| Crystal | Symmetry | Case | Functional | Remark | Result |
|---|---|---|---|---|---|
| tetragonal Ta₄Nb₃ intermetallic | I4/mmm | - | DFT (LDA) | - | N(E) within ~0.2 eV of EF 1.493 states/eV per atom |
| cubic CoMg intermetallic | Pm3̄m | - | HISS | doubtful; without LO-TO splitting | ω_max(Γ) 243 cm⁻¹ |
| tetragonal Sc₄HfRu intermetallic | P4/mmm | - | DFT-PBEsol | - | E_f -0.2 eV/atom |
| LaAu2Cd2 | I4/mmm | - | PBEsol+SOC | - | N(E) within ~0.2 eV of EF 0.512 states/eV per atom |
| Ni7Au | Fm-3m | - | DFT-r2SCAN | - | atomic volume 12 Å³ per atom |
| rhombohedral Cd₃Hg₂SSe₄ | R3m | - | DFT-HSE06 | - | calculated lowest direct bandgap 0.564 eV |
| rhombohedral strontium copper antimonide (SrCu₄Sb₂) | R3̄m | - | DFT-PBEsol | - | E_f -0.3 eV/atom |
| PbSe2 | I4/mcm | +0.75% uniaxial strain along [100] | PET-OMAD-S (machine-learned potential) | - | lowest ω_opt(Γ) (< 0 if imaginary) -53.63 cm⁻¹ |
| monoclinic Sn₃S₂BrCl | Cm | - | DFT-PBEsol | doubtful | atomic volume 30 Å³ per atom |
| tetragonal LaTiAu₂Ga intermetallic | I4̄m2 | - | DFT-PBEsol | - | bulk elastic modulus 108 GPa |
| tetragonal Ir₃CuAl₄ intermetallic | P4/mmm | same cell size and shape as Co₃CuAl₄ | DFT-r2SCAN | - | lowest ω_opt(Γ) (< 0 if imaginary) 95.43 cm⁻¹ |
| trigonal silver gallium indium oxide (Ag₂GaInO₄) | P3̄m1 | - | TASK | doubtful | reciprocal of the direction-averaged inverse hole effective mass 1.246 m_0 |
| Nb3In | Cmcm | - | LAK | doubtful: it includes the strain energy of another functional's geometry | structural energy difference relative to the P4/mmm form 6.61 meV/atom |
| Ba4Te3Se | Pm-3m | on the lattice of Ba4PoTe3 | DFT-HSE06 | - | calculated lowest direct bandgap 2.512 eV |
| tetragonal dititanium monoxide | P4₂/mnm | - | PBEsol+DMFT | - | maximum PM-phase persistent d-shell moment 0.100 Bohr magnetons; max. d-shell μ_inst 1.594 Bohr magnetons; quasiparticle mass enhancement 1/Z 1.250 |
| tetragonal lanthanum nickel phosphide (La₂Ni₃P₄) | P4̄m2 | - | PET-OMat-S (machine-learned potential) | - | GH 72.32 GPa; VRH Young's modulus 180.1 GPa; elastic constant C11 208.5 GPa; elastic constant C12 78.06 GPa; elastic constant C13 77.01 GPa; elastic constant C33 180.5 GPa |